1. monoclinic ordered WS1.75Se0.25 (Pm, no. 6), ε = +1% along [010], all other strain components zero: rev-vdW-DF2 direction-averaged hole mass mh (harmonic mean) 0.633 m_e
2. cubic VFeSb, lattice parameters set to NbFeSb values: DFT (PBEsol) B0 120 GPa